First-principles data

TaNb₃N₄ (C2/m) | PBE | density of states within about 0.2 eV of the Fermi energy 0.426 states/eV per atom
Ta2Nb3C5 (P-6m2) | PET-OMat-S (machine-learned potential) | G_Hill 98.48 GPa | Hill-averaged Young's modulus 263.5 GPa | stiffness matrix element C11 433.1 GPa | stiffness matrix element C12 179.4 GPa | stiffness matrix element C13 157.4 GPa | stiffness matrix element C33 602.0 GPa
Zr3Zn (Pmm2) | revTPSS (remark: doubtful: it includes the strain energy of another functional's geometry) | enthalpy of formation -0.02 eV per atom
WTi3Si2Ge2 (Pmm2) | PBEsol | mean atomic volume 15.0 Å³ per atom